Computed values

| crystal | space group | case | theory | result |
|---|---|---|---|---|
| TiBiS2 | #187 | - | r2SCAN | density of states within about 0.2 eV of the Fermi energy 0.289 states/eV per atom; average electron speed at the Fermi level 7.213 10⁵ m/s; degree of spin polarisation around EF 4.07 %; largest single-site spin moment (m_max) 0.681 Bohr magnetons |
| CaSc2Ir3 | P4/mmm | - | r2SCAN | minimum optical phonon frequency ω_min at the Γ point (imaginary modes negative) 77.80 cm-1 |
| Pb2AsI | #160 | at the lattice parameters of Ca2AsI | r2SCAN | average distance from each atom to its closest neighbor 3.036 Å; mean distance d_avg of the 3 nearest atoms from the Pb site 2.946 Å |
| TiSnPtSe6 | #8 | - | DD-RSH-CAM | calculated minimum vertical band gap 1.147 eV |
| palladium diantimonide | #58 | - | PBEsol | bulk modulus K 98 GPa |
| In2Al2PSb3 | P3m1 | on the lattice of In2Ga2PSb3 | HSE06 | calculated bandgap energy 0.26 eV |
| Tl2TeCl2Br4 | #87 | - | vdW-DF-C09 | electron band mass 0.47 m0 |
| Nb2WMo | Fm-3m | - | SCAN | density of states within about 0.2 eV of the Fermi energy 0.564 states/eV per atom; average electron speed at the Fermi level 8.357 10⁵ m/s |
| Ga2AlPAs2 | #8 | - | PET-OMat-S (machine-learned potential) | bulk modulus K 66 GPa |
| CoAgSn2 | #164 | - | PET-OMat-S (machine-learned potential) | minimum optical phonon frequency ω_min at the Γ point (imaginary modes negative) 95.23 cm-1 |
| LaHf2Ga2 | I4/mmm | - | LDA | density of states within about 0.2 eV of the Fermi energy 1.197 states/eV per atom |
| Mg3Zn4Se7 | #146 | - | LDA | calculated bandgap energy 1.55 eV |